tetragonal PbCuSeF [P4/nmm] by hybrid DFT (HSE06) (remark: doubtful: it includes the strain energy of another functional's geometry) → formation energy -1.14 eV/atom